Computed values

1. KYSiS4 (P2_1): r²SCAN elastic stiffness C44 9.1 GPa, elastic stiffness C55 12.6 GPa, elastic stiffness C66 18.6 GPa, elastic stiffness C15 -8.8 GPa, elastic stiffness C25 0.0 GPa, elastic stiffness C35 -1.0 GPa